compound & symmetry & case & method & remark & WF [eV] \\
\hline
(110)-oriented CsCl-type ThSe surface & - & 5.1 Å film & r2SCAN+SOC & - & 2.5 \\
(010)-oriented Cr4Ni surface & Fmmm, No. 69 & 7.7 Å film & HSE06 & - & 4.8 \\
(001)-oriented Pd5AuIn6 surface & P2/m, No. 10 & 14.0 Å film & HSE06 & - & 4.5 \\
(110)-oriented Ag3Cu2 surface & I4/mmm, No. 139 & 7.9 Å film & r²SCAN & - & 4.3 \\
Ca2AgAuAs2 & - & (11-20) film, about 9 Å thick, with Hg for the outermost Ag & PBEsol & - & 4.3 \\
Hf2O & - & (001) thin film, about 8 Å thick, with Ti for the outermost Hf & HSEsol & - & 3.3 \\
Co2Pd2Ni5 & - & (100) film, about 10 Å thick (on the ordered crystal's own axes) & r²SCAN & - & 4.5 \\
(001)-oriented CaCu4P2 surface & P4_2/mnm, No. 136 & 7.5 Å film & HSE06 & doubtful: this k-mesh is coarse for a metal & 4.6 \\
(110)-oriented Y8FeGa2 surface & C2/m, No. 12 & 9.5 Å film & PBEsol & - & 3.2 \\
(11-20)-oriented Y3PdAg2 surface & P-3m1, No. 164 & 7.5 Å film & HSE06 & - & 3.2 \\
Mg3Ga2Al & - & (010) film, about 7 Å thick ({001} on the underlying tetragonal axes) & PBEsol & - & 3.6 \\
(11-20)-oriented Hf4Sb2AsP surface & P-3m1, No. 164 & 5.7 Å film & HISS & - & 4.1 \\
(110)-oriented MnRhPtAl surface & F-43m, No. 216 & 6.4 Å film & PBEsol & - & 4.8 \\
ScMoC2 & P63/mmc & (11-20) surface, 7.8 Å film & mBEEF & - & 3.7 \\
(110)-oriented W5Mo surface & C2/m, No. 12 & 6.0 Å film & optB88-vdW & - & 4.3 \\
(110)-oriented MoRh2Al surface & P4/mmm, No. 123 & 9.9 Å film & vdW-DF-cx & - & 4.8 \\
LaAg2Sn & P63/mmc & (11-20) surface, 11.9 Å film & HSE12 & - & 3.7 \\
V4W3 & I4/mmm & (001) surface, 10.6 Å film & r²SCAN & - & 4.2 \\
NiSeS & R-3m, No. 166 & nanosheet, 1 layer & r2SCAN+rVV10 & - & 5.1 \\
Co3Pt2Ni4 & - & (100) film, about 11 Å thick (on the ordered crystal's own axes), with Ru for the outermost Ni & HSE06 & - & 4.3 \\
(11-20)-oriented Hf6InN surface & R-3, No. 148 & 12.6 Å film & r²SCAN & - & 3.7 \\
NiCu2Al2 & Cm & (010) surface, 7.1 Å film & optB86b-vdW & - & 4.6 \\
CrIrAl2 & Fm-3m & (110) surface, 4.2 Å film & HSE06 & - & 4.7 \\
(10-10)-oriented ZrAgAl surface & P-62m, No. 189 & 17.6 Å film & r2SCAN+SOC & - & 3.7 \\
ScZr2Zn6 & - & (10-10) film, about 13 Å thick ({11-20} on the underlying hexagonal axes), with In for the outermost Zn & HISS & - & 4.6 \\
Ag2RhBr6 & P-31m, No. 162 & nanosheet, 1 layer & LDA & doubtful & 6.3 \\
(110)-oriented Mg4La2AuAg surface & Amm2, No. 38 & 4.0 Å film & WC & - & 1.9 \\
(100)-oriented SrFeB surface & P4/nmm, No. 129 & 5.5 Å film & optB88-vdW & - & 2.5 \\
(110)-oriented CoCu2Al2 surface & I4mm, No. 107 & 4.2 Å film & r²SCAN & - & 4.6 \\
CoPdNi4 & P3m1 & (11-20) surface, 3.8 Å film & PBEsol & - & 4.6 \\
(100)-oriented LaSc2Rh9 surface & C2/m, No. 12 & 4.2 Å film & HSE06 & - & 4.2 \\
(001)-oriented Au4Al surface & P2_13, No. 198 & 13.8 Å film & N12 & - & 4.5 \\